* amorphous InGaZnO4 quenched at 3 K/ps, In atom (with a share of the trapped electrons; neighbours O at 2.12, 2.22, 2.27 and 2.33 Å; nearest metal In at 2.86 Å; 1.78 Å from the defect) at an O vacancy holding one H (charge -1; as H on metal; the missing O was bonded to 2 In and 1 Zn; nearest metals In at 1.8 Å, In at 1.9 Å, Zn at 2.2 Å, Ga at 3.3 Å and Zn at 3.5 Å): LAK on r²SCAN geometries (remark: such values missed their lab check, which had only other elements; a learned potential made the glass; it may ionize in a larger cell; metals trap two of the electrons, and in HSE06 such forms are almost never as stable as charge +1) ¹¹⁵In quadrupolar coupling constant C_Q -211 MHz, EFG tensor asymmetry 0.58
* amorphous indium-zinc oxide (2:1 In:Zn), In atom (bonded to 6 O at 2.14 to 2.27 Å), quenched structure 6, no defects: HSE06 on r²SCAN geometries (remark: such values missed their lab check, which had only other elements; a learned potential made the glass) ¹¹⁵In quadrupolar coupling constant C_Q -138 MHz
* amorphous oxide with a metal composition of In:Ga:Zn = 5:1:6, In atom (bonded to 6 O at 2.11 to 2.30 Å), quenched structure 6, no defects: r2SCAN (remark: such values missed their lab check, which had only other elements; a learned potential made the glass) ¹¹⁵In quadrupolar coupling constant C_Q -199 MHz, EFG tensor asymmetry 0.62
* amorphous oxide with a metal composition of In:Ga:Zn = 2:1:2, In atom (with a share of the trapped electrons; neighbours O at 2.11, 2.23, 2.24, 2.25 and 2.41 Å; nearest metal In at 2.93 Å; 1.97 Å from the defect) at an O vacancy (charge 0; the missing O was bonded to 2 In and 1 Ga; nearest metals In at 1.5 Å, In at 2.0 Å, Ga at 2.1 Å, Ga at 3.2 Å and Zn at 3.4 Å): r2SCAN (remark: such values missed their lab check, which had only other elements; a learned potential made the glass) ¹¹⁵In quadrupolar coupling constant C_Q 204 MHz, EFG tensor asymmetry 0.46
* amorphous In-Ga-Zn oxide (In:Ga:Zn = 2:3:1), In atom (bonded to 5 O; to 6 O without the defect; 2.52 Å from the defect) at an O vacancy (charge +2; the missing O was bonded to 1 In and 2 Ga; nearest metals Ga at 1.9 Å, Ga at 2.3 Å, In at 2.5 Å, In at 3.0 Å and Ga at 3.2 Å): HSE06 on r²SCAN geometries (remark: such values missed their lab check, which had only other elements; a learned potential made the glass) ¹¹⁵In quadrupolar coupling constant C_Q 212 MHz
* amorphous indium-zinc oxide (5:1 In:Zn), In atom (bonded to 6 O; 3.09 Å from the defect) at interstitial H (charge -1; as H on metal; nearest metals In at 1.9 Å, In at 1.9 Å, In at 3.1 Å, In at 3.3 Å and Zn at 3.4 Å): r2SCAN (remark: such values missed their lab check, which had only other elements; a learned potential made the glass; usually not the lowest form at this charge) ¹¹⁵In quadrupolar coupling constant C_Q -129 MHz, EFG tensor asymmetry 0.85
* amorphous indium-gallium oxide (2:1 In:Ga), In atom (bonded to 6 O; 3.35 Å from the defect) at an O vacancy (charge 0; the missing O was bonded to 3 In; nearest metals In at 1.7 Å, In at 2.0 Å, In at 2.2 Å, In at 3.2 Å and In at 3.3 Å): r2SCAN (remark: such values missed their lab check, which had only other elements; a learned potential made the glass) ¹¹⁵In quadrupolar coupling constant C_Q 216 MHz, EFG tensor asymmetry 0.07
* amorphous In-Ga oxide (In:Ga = 1:1), In atom (bonded to 6 O; to 5 O without the defect; 3.90 Å from the defect) at an O vacancy with one H 3.3 Å away (charge -1; as H on metal; the missing O was bonded to 1 In and 2 Ga; the metals nearest to the vacant site are In at 1.5 Å, Ga at 1.7 Å, Ga at 2.7 Å, Ga at 3.5 Å and In at 3.7 Å): LAK on r²SCAN geometries (remark: such values missed their lab check, which had only other elements; a learned potential made the glass; metals trap two of the electrons, and in HSE06 such forms are almost never as stable as charge +1) ¹¹⁵In quadrupolar coupling constant C_Q 239 MHz
* amorphous In-Ga-Zn oxide (In:Ga:Zn = 3:2:1), In atom (bonded to 5 O; to 6 O without the defect; 2.57 Å from the defect) at an O vacancy holding one H (charge +1; as H on metal; the missing O was bonded to 2 In and 2 Ga; nearest metals Ga at 1.8 Å, Ga at 2.1 Å, In at 2.5 Å, In at 2.6 Å and In at 3.6 Å): r2SCAN (remark: such values missed their lab check, which had only other elements; a learned potential made the glass) ¹¹⁵In quadrupolar coupling constant C_Q 349 MHz, EFG tensor asymmetry 0.45
* amorphous indium-gallium oxide (1:2 In:Ga), In atom (with a share of the trapped electrons; neighbours O at 2.12, 2.14 and 2.16 Å; nearest metal Ga at 2.74 Å; 1.78 Å from the defect) at an O vacancy (charge 0; the missing O was bonded to 2 In and 1 Ga; nearest metals In at 1.8 Å, Ga at 1.8 Å, In at 2.5 Å, Ga at 3.6 Å and Ga at 3.6 Å): r2SCAN (remark: such values missed their lab check, which had only other elements; a learned potential made the glass) ¹¹⁵In quadrupolar coupling constant C_Q -267 MHz, EFG tensor asymmetry 0.54
* amorphous oxide with a metal composition of In:Ga:Zn = 3:1:1, In atom (bonded to 4 O and 1 H; to 5 O without the defect; 2.20 Å from the defect) at an O vacancy holding one H (charge -1; as H on metal; the missing O was bonded to 2 In and 2 Zn; nearest metals Zn at 1.7 Å, In at 2.2 Å, Zn at 2.3 Å, In at 2.6 Å and Zn at 3.7 Å): r2SCAN (remark: such values missed their lab check, which had only other elements; a learned potential made the glass; it may ionize in a larger cell; metals trap two of the electrons, and in HSE06 such forms are almost never as stable as charge +1) ¹¹⁵In quadrupolar coupling constant C_Q 274 MHz, EFG tensor asymmetry 0.76
* amorphous oxide with a metal composition of In:Ga:Zn = 1:1:2, In atom (bonded to 6 O at 2.07 to 2.44 Å), quenched structure 7, no defects: r2SCAN (remark: such values missed their lab check, which had only other elements; a learned potential made the glass) ¹¹⁵In quadrupolar coupling constant C_Q 247 MHz, EFG tensor asymmetry 0.20
* amorphous In-Ga-Zn oxide (In:Ga:Zn = 4:1:1), In atom (bonded to 6 O at 2.07 to 2.61 Å), defect-free, quenched sample 5: r2SCAN (remark: such values missed their lab check, which had only other elements; a learned potential made the glass) ¹¹⁵In quadrupolar coupling constant C_Q -211 MHz, EFG tensor asymmetry 0.65
* amorphous indium-gallium oxide (3:1 In:Ga), In atom (neighbours O at 2.07, 2.09, 2.11 and 2.12 Å; nearest metal In at 3.11 Å; 2.48 Å from the defect) at an O vacancy (charge +2; the missing O was bonded to 3 In; nearest metals In at 2.5 Å, In at 2.6 Å, In at 2.9 Å, Ga at 3.1 Å and In at 3.2 Å): r2SCAN (remark: such values missed their lab check, which had only other elements; a learned potential made the glass; includes a lasting rearrangement of the glass) ¹¹⁵In quadrupolar coupling constant C_Q -241 MHz, EFG tensor asymmetry 0.72
* amorphous In-Ga-Zn oxide (In:Ga:Zn = 1:4:1), In atom (bonded to 6 O; 2.99 Å from the defect) at interstitial H (charge -1; as H on metal; nearest metals In at 1.9 Å, In at 2.1 Å, Ga at 2.8 Å, In at 3.0 Å and Ga at 3.0 Å): HSE06 on r²SCAN geometries (remark: such values missed their lab check, which had only other elements; a learned potential made the glass; usually not the lowest form at this charge) ¹¹⁵In quadrupolar coupling constant C_Q -189 MHz
* amorphous indium-zinc oxide (1:1 In:Zn), In atom (bonded to 5 O; 2.20 Å from the defect) at an O vacancy (charge +2; the missing O was bonded to 2 In and 2 Zn; nearest metals In at 2.2 Å, Zn at 2.3 Å, Zn at 2.5 Å, In at 2.7 Å and Zn at 2.9 Å): r2SCAN (remark: such values missed their lab check, which had only other elements; a learned potential made the glass; includes a lasting rearrangement of the glass; the sign means little, as η is near 1) ¹¹⁵In quadrupolar coupling constant C_Q 299 MHz, EFG tensor asymmetry 0.93
* amorphous oxide with a metal composition of In:Ga:Zn = 1:2:1, In atom (bonded to 6 O; 3.97 Å from the defect) at an O vacancy (charge +2; the missing O was bonded to 2 Ga and 2 Zn; nearest metals Ga at 2.1 Å, Zn at 2.2 Å, Zn at 2.5 Å, Ga at 2.6 Å and Ga at 3.4 Å): LAK on r²SCAN geometries (remark: such values missed their lab check, which had only other elements; a learned potential made the glass) ¹¹⁵In quadrupolar coupling constant C_Q 268 MHz
* amorphous oxide with a metal composition of In:Ga:Zn = 10:1:1, In atom (bonded to 4 O; to 5 O without the defect; 2.14 Å from the defect) at an O vacancy (charge +2; the missing O was bonded to 4 In; nearest metals In at 2.1 Å, In at 2.4 Å, In at 2.4 Å, In at 2.7 Å and In at 3.6 Å): HSE06 on r²SCAN geometries (remark: such values missed their lab check, which had only other elements; a learned potential made the glass) ¹¹⁵In quadrupolar coupling constant C_Q 380 MHz
* glassy In2O3, In atom (bonded to 5 O at 2.04 to 2.20 Å), quenched structure 7, no defects: HSE06 on r²SCAN geometries (remark: such values missed their lab check, which had only other elements; a learned potential made the glass) ¹¹⁵In quadrupolar coupling constant C_Q 115 MHz
* amorphous oxide with a metal composition of In:Ga:Zn = 1:3:6, In atom (with a share of the trapped electrons; neighbours O at 2.14, 2.16 and 2.26 Å; nearest metal Zn at 2.56 Å; 3.63 Å from the defect) at interstitial H (charge -1; as a hydroxyl; nearest metals Zn at 2.3 Å, Zn at 2.4 Å, Ga at 2.6 Å, Zn at 2.6 Å and In at 3.0 Å): r2SCAN (remark: such values missed their lab check, which had only other elements; a learned potential made the glass; metals trap two of the electrons, and in HSE06 such forms are almost never as stable as charge +1; includes a lasting rearrangement of the glass) ¹¹⁵In quadrupolar coupling constant C_Q 386 MHz, EFG tensor asymmetry 0.81
* amorphous indium-gallium oxide (1:5 In:Ga), In atom (bonded to 6 O at 2.11 to 2.35 Å), quenched structure 8, no defects: r2SCAN (remark: such values missed their lab check, which had only other elements; a learned potential made the glass) ¹¹⁵In quadrupolar coupling constant C_Q 174 MHz, EFG tensor asymmetry 0.56
* amorphous indium-zinc oxide (1:3 In:Zn), In atom (bonded to 5 O; 3.68 Å from the defect) at an O vacancy holding one H (charge +1; as H on metal; the missing O was bonded to 4 Zn; nearest metals Zn at 1.9 Å, Zn at 2.0 Å, Zn at 2.1 Å, Zn at 2.7 Å and Zn at 3.4 Å): HSE06 on r²SCAN geometries (remark: such values missed their lab check, which had only other elements; a learned potential made the glass; the sign means little, as η is near 1) ¹¹⁵In quadrupolar coupling constant C_Q -223 MHz
* amorphous indium-zinc oxide (1:2 In:Zn), In atom (bonded to 5 O; 3.64 Å from the defect) at interstitial H (charge -1; as H on metal; nearest metals Zn at 1.6 Å, Zn at 1.7 Å, Zn at 3.2 Å, Zn at 3.2 Å and Zn at 3.2 Å): r2SCAN (remark: such values missed their lab check, which had only other elements; a learned potential made the glass; usually not the lowest form at this charge) ¹¹⁵In quadrupolar coupling constant C_Q -278 MHz, EFG tensor asymmetry 0.84